Q: What does PBEsol ΔSCF on r2SCAN+rVV10 geometries give for a surface Cu atom (bonded to 9 Cu, and to In of the adsorbate; level with the adsorbate-free surface's top heavy atom; one of 3 alike) beside reacted InMe3 (split into CH3In (on Cu) and 2 × CH3 (on Cu)) on adsorbate-free Cu (111) facet (coverage 1.14 per nm²) (remark: its lab check passed, but had no case like this; other products may be lower)?
A: The copper 2p3/2 electron binding energy below the Fermi level after calibration against a single experimental peak is 932.90 eV and the Cu 2p3/2 BE shift from the substrate signal is 0.08 eV.